SrYCr2O8 in I-4m2 by PBEsol+DMFT => largest long-lived d-shell local moment in the paramagnetic state 0.813 μB, largest instantaneous d-shell moment m_inst 1.774 μB
Co5Ni in P-62m by PBEsol+DMFT => largest long-lived d-shell local moment in the paramagnetic state 0.759 μB, largest instantaneous d-shell moment m_inst 1.606 μB